Computed values

diffusion of the interstitial F along the (114)[1-10] symmetric tilt grain boundary in C11b MoSi2
functional: DFT (r2SCAN)
remark: not checked against measurements; some host atoms leave their sites in the lowest form
defect segregation energy, E_seg, from the MoSi2 bulk to the boundary (negative for attraction): -3.27 eV